First-principles data

amorphous SiO2 with 4.1 OH per nm², reaction OH* + imidazole → N2C3H3* + H2O, 1.45 nm² cell, gas at 10 Pa / transition-state theory on optB88-vdW//r2SCAN+rVV10 (remark: r2SCAN+rVV10 missed its lab check on sticking probabilities; one patch of a glass that a learned potential made; the adsorbed and transition states count from slightly different forms of the surface; the reference surface relaxed to a lower form; the slab has a lower form) / Arrhenius activation energy at 250 °C, relative to the adsorbed state 2.03 eV / log10 of the forward rate constant from the adsorbed state (s⁻¹) at 250 °C -8.2
clean Ru(0001) surface, reaction Ru(EtCp)2 → C14H17Ru* + H* (by C-H scission; Ru(EtCp)2 = bis(ethylcyclopentadienyl)ruthenium) at a full inhibitor layer of butanethiol (bound by BuSH → C4H9S* + ½ H2; 5.7 per nm²), less one molecule per cell,, surface cell area 1.57 nm², p = 10 Pa / transition-state theory on rev-vdW-DF2//r2SCAN+rVV10 (remark: not checked against measurements; an unconfirmed saddle; with estimated vibrations) / Arrhenius activation energy at 250 °C, relative to the adsorbed state 0.85 eV / log10 of the forward rate constant from the adsorbed state (s⁻¹) at 250 °C 4.7 / log10 of the reverse rate constant in s⁻¹ at 250 °C 9.1 / log10 of the reaction probability at 250 °C -8.8
β-Si3N4(0001) with 6.0 OH and 6.0 NH per nm², reaction O-H* + Ru(cymene)(chd) → O-Ru(cymene)(chd·H)* (Ru(cymene)(chd) = (1,3-cyclohexadiene)(p-cymene)ruthenium), 1.50 nm² cell, gas at 10 Pa / transition-state theory on HSE06-D3(BJ)//r2SCAN+rVV10 (remark: r2SCAN+rVV10 missed its lab check on sticking probabilities; a lower path may exist; the slab has a lower form) / Arrhenius activation energy at 250 °C, relative to the adsorbed state 1.56 eV / log10 of the forward rate constant from the adsorbed state (s⁻¹) at 250 °C -1.9 / log10 of the reverse rate constant in s⁻¹ at 250 °C 5.7 / log10 of the forward rate per site in s⁻¹ at 250 °C, ignoring the reverse reaction -8.7
amorphous HfO2 with 6.7 OH per nm², reaction PH2(tBu) → C4H10P* + H* (by P-H scission, with the H going to the surface's O; PH2(tBu) = (tert-butyl)phosphine), 1.19 nm² cell, gas at 10 Pa / transition-state theory on HSE06-D3(BJ)//r2SCAN+rVV10 (remark: r2SCAN+rVV10 missed its lab check on sticking probabilities; one patch of a glass that a learned potential made; other bonds change too) / Arrhenius activation energy at 250 °C, relative to the adsorbed state 1.01 eV / log10 of the forward rate constant from the adsorbed state (s⁻¹) at 250 °C 2.5 / log10 of the reverse rate constant in s⁻¹ at 250 °C 11.4 / log10 of the forward rate per site in s⁻¹ at 250 °C, ignoring the reverse reaction 0.6
clean W(110) surface, reaction Hf(NEtMe)4 → C12H31HfN4* + H* (by C-H scission; Hf(NEtMe)4 = tetrakis(ethylmethylamido)hafnium) at a full inhibitor layer of aniline (bound by aniline → C6H6N* + ½ H2; 2.0 per nm²), less one molecule per cell,, surface cell area 1.48 nm², p = 10 Pa / transition-state theory on r2SCAN+rVV10 (remark: not checked against measurements; an unconfirmed saddle; with estimated vibrations) / Arrhenius activation energy at 250 °C, relative to the adsorbed state 0.30 eV / log₁₀ of the Arrhenius prefactor for the surface reaction starting from the adsorbed state, in s⁻¹, at 250 °C 13.1 / log10 of the forward rate constant from the adsorbed state (s⁻¹) at 250 °C 10.2 / log10 of the reverse rate constant in s⁻¹ at 250 °C 3.2 / log10 of the reaction probability at 250 °C 0.0